crystal  symmetry  system  functional  remark  result
monoclinic W2GaCuO8  C2/c  neutral copper vacancy, calculated in a cell of 48 atoms  DFT (PBEsol)  -  net spin moment of the cell 1 μB; largest spin moment on one atom 0.277 μB
tetragonal NpSi3  P4/mmm  neutral silicon vacancy (site 2 of 2), calculated in a cell of 32 atoms  MS-B86bl  doubtful  net spin moment of the cell 1.591 μB
monoclinic CrCuSrS3  P2_1/m  neutral interstitial copper, calculated in a cell of 24 atoms  DFT (PBEsol)  doubtful: the moment doesn't fit the electron count, so bands are partly filled on this k-mesh  net spin moment of the cell 11.22 μB; largest spin moment on one atom 2.628 μB
rhombohedral LaSrAsSe  R3m  phosphorus incorporated on the selenium sublattice, site fraction 1/7  r2SCAN meta-GGA  doubtful  net spin moment of the cell 0.499 μB; largest spin moment on one atom 0.081 μB
Cd3Zn4S7  Cm  neutral Zn vacancy (site 2 of 4), 28-atom cell  DFT (PBEsol)  doubtful: it relaxed to a cell whose proportions differ from the given one's by over 8%  net spin moment of the cell 0.109 μB; largest spin moment on one atom 0.035 μB
trigonal MoTaSe2Te2  P3m1  neutral molybdenum vacancy (next to 6 Te), calculated in a cell of 36 atoms  rVV10  doubtful  net spin moment of the cell 0.616 μB; largest spin moment on one atom 0.131 μB
stannite Cu2CdSnSe4  I-42m  Fe substituting for Sn, 1 in 4  DFT (PBEsol)  doubtful: the moment doesn't fit the electron count, so bands are partly filled on this k-mesh  net spin moment of the cell 3.869 μB; largest spin moment on one atom 3.132 μB
triclinic Fe2MgP2O8  P1  neutral oxygen vacancy (site 7 of 8), calculated in a cell of 26 atoms  HSE06 hybrid DFT  -  net spin moment of the cell 16 μB; largest spin moment on one atom 3.431 μB
Rb2RhF6  P-3m1  neutral Rb vacancy, 27-atom cell  r2SCAN meta-GGA  -  net spin moment of the cell 4 μB; largest spin moment on one atom 0.803 μB
tetragonal barium tungstate  -  lead incorporated on the tungsten sublattice, x_Pb = 25%  DFT (PBEsol)  -  net spin moment of the cell 2 μB; largest spin moment on one atom 0.534 μB
rhombohedral CrTi4CN4  R-3m  neutral antisite nitrogen on the carbon sublattice, calculated in a cell of 40 atoms  HSE06 hybrid DFT  -  net spin moment of the cell 7.417 μB; largest spin moment on one atom 2.487 μB
monoclinic YK2SbS4  P2/m  neutral antisite yttrium on the potassium sublattice (site 1 of 2), calculated in a cell of 32 atoms  DFT (PBEsol)  doubtful: the moment doesn't fit the electron count, so bands are partly filled on this k-mesh  net spin moment of the cell 0.663 μB; largest spin moment on one atom 0.192 μB
K2Mn3S4  P2/c  neutral K interstitial, 36-atom cell  r2SCAN meta-GGA  not the ground state  net spin moment of the cell 59 μB; largest spin moment on one atom 4.351 μB
RbAuHgS2  P-1  As substituting for S, 1 in 12  HSE06 hybrid DFT  doubtful  net spin moment of the cell 1 μB
trigonal Eu2H3Cl  P-3m1  bromine incorporated on the chlorine sublattice, site fraction 1/4  DFT (PBEsol)  -  net spin moment of the cell 56 μB; largest spin moment on one atom 6.649 μB
rhombohedral AuBa2P  R3m  silicon incorporated on the phosphorus sublattice, site fraction 1/7  r2SCAN meta-GGA  -  net spin moment of the cell 1 μB; largest spin moment on one atom 0.142 μB